DFT results

formula & space group & case & theory & theoretical band-gap energy [eV] \\
\hline
Al$_{2}$YLaO$_{6}$ & R32 & +2.4% biaxial strain in the (0001) plane & PBE0@PBE & 7.32 \\